DFT results

At the HSE06 hybrid DFT level, Au6In2Bi3Sb [Pm] (remark: doubtful: it includes the strain energy of another functional's geometry) shows a mixing energy relative to Au3InBi2 and Au3InSb2 in the Cmcm structure of -0.840 meV atom⁻¹.
At the rSCAN level, Au3BiInSb [Amm2] (remark: doubtful: it includes the strain energy of another functional's geometry) shows a mixing energy relative to Au3InBi2 and Au3InSb2 in the Cmcm structure of 0.695 meV atom⁻¹.